First-principles data

Calculations on UCd2O5 in C2/c, #15 (+1% (001) biaxial strain) with DFT-PBEsol (remark: without LO-TO splitting) yield a maximum zone-center phonon frequency (no LO-TO splitting) of 701 1/cm.

With hybrid DFT (HSE06), we obtain for K4NiPdS4 in C2/m (-3.6% biaxial strain in the (001) plane, other dimensions held) a theoretical lowest direct bandgap of 2.909 eV, an E_strained − E_unstrained of 17.22 meV atom⁻¹ and an avg. in-plane stress (+ = tension) of -3.384 GPa.

With GFN1-xTB (tight binding), we obtain for In4GaN5 in I4/m, #87 (uniaxial strain ∥ [100]: +0.8%) a volume of 13.7 Å³/atom.

With RS-DDH, we obtain for C10H24P2O4 in C2/m, #12 (uniaxial strain ∥ [001]: -1%) a theoretical lowest direct bandgap of 7.116 eV.

With r²SCAN+D3(BJ), we obtain for C6H6N4O2 in P-1, #2 (P = 2 GPa) (remark: doubtful) a hole effective mass m_h* harmonically averaged over directions of 4.659 m_e.

With DFT (LDA), we obtain for Ag2NiSn in P3m1, #156 (remark: doubtful) an average electron speed at the Fermi level of 5.915 10⁵ m/s.

With MACE-MPA-0 (machine-learned potential), we obtain for Co5Ni2Si2Ge2 in P3m1 (+2% uniaxial strain along [11-20], other dimensions held) an E_strained − E_unstrained of 4.225 meV atom⁻¹ and a σ_uniaxial (tensile > 0) of 5.570 GPa.

With DFT (LDA), we obtain for Sc3PtAu2 in P4/mmm an E_f of -0.99 eV per atom.

With GW (G0W0 from HSE06), we obtain for BaCaAg2As2 in P-3m1, #164 (uniaxial strain ∥ [11-20]: +0.75%) a theoretical VBM–CBM gap of 0.46 eV.

With SOGGA, we obtain for Pt8Li in I4/mmm, #139 (in the unit cell of Pt8Cu) a density of states within about 0.2 eV of the Fermi energy of 1.006 states/eV per atom.

Calculations on CaTiSeO6 in P312, #149 with PBEsol+DMFT yield a largest persistent d-electron local moment in the paramagnet of 0.000 μ_B and a largest instantaneous d-shell magnetic moment of 1.144 μ_B.

Calculations on Pd8TeSe in C2, #5 (+1% (001) biaxial strain) with hybrid DFT (HSE06) yield a theoretical VBM–CBM gap of 0.00 eV.

Calculations on Sc3CoAg2 in P4/mmm, #123 with PET-OMat-S (machine-learned potential) yield a volume of 18.6 Å³/atom.

With hybrid DFT (HSE06), we obtain for LaYO3 in R3 (remark: doubtful: a label or description may not fit the structure that was computed) a theoretical VBM–CBM gap of 5.55 eV.

With HISS, we obtain for Lu2Ni2O7 in Fd-3m, #227 an average electron effective mass of 0.80 m_e.

Calculations on PdNb2Te6 in C2/m, #12 (uniaxial strain ∥ [010]: -1.5%) with r²SCAN+rVV10 yield a first-shell Pd bond distance (max.) of 2.644 Å and an average lateral strain of 0.334 %.